1. amorphous In-Ga-O with In:Ga = 1:5, Ga atom (bonded to 5 O; 3.98 Å from the defect) at interstitial H (charge +1; as a hydroxyl; nearest metals Ga at 2.4 Å, Ga at 2.5 Å, Ga at 2.9 Å, In at 3.0 Å and Ga at 3.1 Å): r2SCAN (remark: not checked against measurements; a learned potential made the glass; includes a lasting rearrangement of the glass; without the cell's charged background, about 0.2 eV higher per unit of positive charge; with the core hole its sign may differ) initial-state ΔBE(Ga 1s) vs. the Ga mean in the defect-free film -0.04 eV, Ga 1s binding energy shift in the initial-state approximation, relative to the same atom without the defect -0.01 eV
2. amorphous Ga-Zn oxide (Ga:Zn = 1:2), Ga atom (bonded to 5 O; 3.25 Å from the defect) at an O vacancy holding two H (charge 0; as two H on metals; the missing O was bonded to 4 Zn; nearest metals Zn at 1.6 Å, Zn at 1.8 Å, Zn at 2.3 Å, Zn at 2.6 Å and Zn at 3.4 Å): r2SCAN (remark: not checked against measurements; a learned potential made the glass; with the core hole its sign may differ) initial-state ΔBE(Ga 1s) vs. the Ga mean in the defect-free film 0.14 eV, Ga 1s binding energy shift in the initial-state approximation, relative to the same atom without the defect -0.04 eV
3. amorphous Ga-Zn-O with Ga:Zn = 1:1, Ga atom (bonded to 4 O; 3.67 Å from the defect) at interstitial H (charge -1; as a hydroxyl; nearest metals Ga at 2.5 Å, Ga at 2.6 Å, Zn at 2.6 Å, Zn at 2.9 Å and Zn at 3.4 Å): r2SCAN (remark: not checked against measurements; a learned potential made the glass; metals trap two of the electrons; includes a lasting rearrangement of the glass; without the cell's charged background, about 0.2 eV higher per unit of positive charge; with the core hole its sign may differ) initial-state ΔBE(Ga 1s) vs. the Ga mean in the defect-free film -0.31 eV, Ga 1s binding energy shift in the initial-state approximation, relative to the same atom without the defect -0.03 eV
4. amorphous InGaZnO_x (In/Ga/Zn molar ratio 1/3/2), Ga atom (neighbours O at 1.82, 1.82, 1.83 and 1.84 Å; nearest metal Ga at 2.81 Å; 2.44 Å from the defect) at interstitial H (charge +1; as a hydroxyl; nearest metals Ga at 2.4 Å, Zn at 2.6 Å, Ga at 2.7 Å, Ga at 2.9 Å and Zn at 3.0 Å): r2SCAN (remark: not checked against measurements; a learned potential made the glass; without the cell's charged background, about 0.2 eV higher per unit of positive charge; with the core hole its sign may differ) initial-state ΔBE(Ga 1s) vs. the Ga mean in the defect-free film 0.33 eV, Ga 1s binding energy shift in the initial-state approximation, relative to the same atom without the defect 0.35 eV
5. amorphous Ga-Zn-O with Ga:Zn = 5:1, Ga atom (bonded to 4 O; 3.90 Å from the defect) at interstitial H (charge +1; as a hydroxyl; nearest metals Ga at 2.3 Å, Ga at 2.8 Å, Ga at 2.9 Å, Zn at 2.9 Å and Ga at 3.1 Å): r2SCAN (remark: not checked against measurements; a learned potential made the glass; without the cell's charged background, about 0.2 eV higher per unit of positive charge; with the core hole its sign may differ) initial-state ΔBE(Ga 1s) vs. the Ga mean in the defect-free film -0.24 eV, Ga 1s binding energy shift in the initial-state approximation, relative to the same atom without the defect -0.09 eV
6. amorphous Ga$_2$O$_3$, Ga atom (bonded to 4 O; 3.29 Å from the defect) (the lower in shift of 2 such) at interstitial H (charge -1; as H on metal; nearest metals Ga at 1.6 Å, Ga at 1.8 Å, Ga at 3.3 Å, Ga at 3.3 Å and Ga at 3.4 Å): r2SCAN (remark: not checked against measurements; a learned potential made the glass; usually not the lowest form at this charge; without the cell's charged background, about 0.2 eV higher per unit of positive charge; with the core hole its sign may differ) initial-state ΔBE(Ga 1s) vs. the Ga mean in the defect-free film -0.27 eV, Ga 1s binding energy shift in the initial-state approximation, relative to the same atom without the defect -0.20 eV
7. amorphous In-Ga-O with In:Ga = 1:2, Ga atom (bonded to 5 O; to 4 O without the defect; 3.72 Å from the defect) at an O vacancy with one H 2.3 Å away (charge -1; as H on metal; the missing O was bonded to 1 In and 3 Ga; the metals nearest to the vacant site are Ga at 1.6 Å, Ga at 1.7 Å, Ga at 2.3 Å, In at 2.7 Å and Ga at 3.3 Å): r2SCAN (remark: not checked against measurements; a learned potential made the glass; metals trap two of the electrons, and in HSE06 such forms are almost never as stable as charge +1; without the cell's charged background, about 0.2 eV higher per unit of positive charge; with the core hole its sign may differ) initial-state ΔBE(Ga 1s) vs. the Ga mean in the defect-free film -0.34 eV, Ga 1s binding energy shift in the initial-state approximation, relative to the same atom without the defect -0.35 eV
8. amorphous Ga-Zn oxide (Ga:Zn = 2:1), Ga atom (bonded to 4 O; 3.65 Å from the defect) at an O vacancy holding two H (charge 0; as two H on metals; the missing O was bonded to 2 Ga and 2 Zn; nearest metals Ga at 2.2 Å, Ga at 2.4 Å, Zn at 2.5 Å, Zn at 2.6 Å and Ga at 3.6 Å): r2SCAN (remark: not checked against measurements; a learned potential made the glass; with the core hole its sign may differ) initial-state ΔBE(Ga 1s) vs. the Ga mean in the defect-free film 0.12 eV, Ga 1s binding energy shift in the initial-state approximation, relative to the same atom without the defect 0.11 eV